Calculated properties

- FeNaS₃ (space group No. 148): DFT-r2SCAN (remark: without LO-TO splitting) highest zone-center phonon frequency 423 cm⁻¹
- M'-type yttrium tantalate: DFT-PBEsol (remark: without LO-TO splitting) highest zone-center phonon frequency 801 cm⁻¹ [experiment: highest zone-centre phonon = 818 cm⁻¹ (M' (modified monoclinic), powder, Raman-active modes only, Raman spectroscopy)]